First-principles data

## Bi13Sb2 (space group P-3m1)
r2SCAN+rVV10 results
E_f: 0.06 eV per atom

## CsSbO3 (space group R-3)
r2SCAN results
mass per unit volume: 5.04 g cm⁻³
energy above the convex hull of competing phases: -10 meV/atom
cohesive energy per atom: 4.03 eV per atom

## Li4Au2InSn (space group P4/mmm)
r2SCAN results
volume per atom: 16.4 A^3/atom

## Lu4B6O15 (space group #146)
r2SCAN results
high-frequency dielectric constant ε_∞: 2.66
frequency of the lowest-lying optic mode at the zone centre: 58 cm-1
ω_max(Γ) with LO–TO splitting: 1415 cm-1

## Ca2PbZr3O9 (space group #62)
r2SCAN results
total magnetic moment per atom: 0.00 Bohr magnetons per atom

## CaPb2SnTe4 (space group #166), temperature: 900, bands: hse06, carriers: electrons, doping: 19
phonons at Γ and the response to a field (r2SCAN) results
static dielectric constant used in AMSET: 163.4
effective polar-mode energy E_po: 16 meV

## H-lanthanum borate
HSE06 results
calculated E_g (direct): 6.54 eV

## CaInSe2 (space group Fd-3m)
r2SCAN+rVV10 results
remark: the magnetic order is undecided
total magnetic moment per atom: 0.13 Bohr magnetons per atom

## AlGeO3 (space group #162)
G0W0 with spin-orbit coupling results
calculated electronic band gap: 6.24 eV

## Mo2Pt (space group #63)
r2SCAN results
root-mean-square band velocity at E_F: 4.04 10⁵ m/s
a-axis plasma frequency: 4.90 eV
b-axis plasma frequency: 4.19 eV
c-axis plasma frequency: 4.52 eV

## Cu2Pd2O3 (space group #141), temperature: 900, bands: hse06, carriers: electrons, doping: 19
phonons at Γ and the response to a field (r2SCAN+U) results
static dielectric constant used in AMSET: 11.0
effective polar-mode energy E_po: 36 meV

## Tl2SiO3 (space group #36)
r2SCAN results
bulk modulus B: 21 GPa

## PtTe (space group #166)
r2SCAN+D4 results
elastic shear modulus: 28 GPa
Young modulus: 74 GPa

## InBi3 (space group #221)
r2SCAN+rVV10 results
elastic shear modulus: 8 GPa
Young modulus: 22 GPa

## Cs3Al3OSe5 (space group #2)
r2SCAN results
bulk modulus B: 13 GPa

## MoTc2Ge (space group #131)
r2SCAN results
E_f: -0.02 eV per atom

## Co3Mn10N13 (space group C2/m)
r2SCAN results
elastic shear modulus: 125 GPa
Young modulus: 320 GPa

## Ga4(O2)F10 (space group #12)
r2SCAN+rVV10 results
mass per unit volume: 4.50 g cm⁻³
energy above the convex hull of competing phases: 158 meV/atom
cohesive energy per atom: 4.19 eV per atom

## Ru2AlSi (space group #225)
Meep, on r2SCAN results
polarization extinction ratio (PER) of the wire grid at 248 nm: 25.8 dB
pass-axis transmittance of the wire grid at 248 nm: 45 %

## Ca2Nb2O7 (space group P21)
r2SCAN results
calculated electronic band gap: 3.60 eV
measured: Ca2Nb2O7 (phase not stated): band gap = 4.3 eV (powder)

## NaF3 (space group P-3c1)
r2SCAN results
total magnetic moment per atom: 0.00 Bohr magnetons per atom

## Sn3Ge4Si (space group #31)
r2SCAN+rVV10 results
phonon mean-free-path at a normalised accumulated thermal conductivity of 0.5 at 300 K (Peierls–Boltzmann equation, r²SCAN): 454.1 nm
r2SCAN BTE 4ph share of heat-carrying phonon scattering at T = 300 K: 10.0 %

## Ca6N3IBr2 (space group #164)
HSE06 results
calculated E_g (direct): 3.55 eV

## Heusler Fe2VSi, double counting: fixed, bands: r2scan, kelvin: 600
r2SCAN+DMFT at 600 K with a fixed double counting results
sensitivity of the electrical resistivity to a factor-of-ten decrease in the assumed scattering rate: 53 %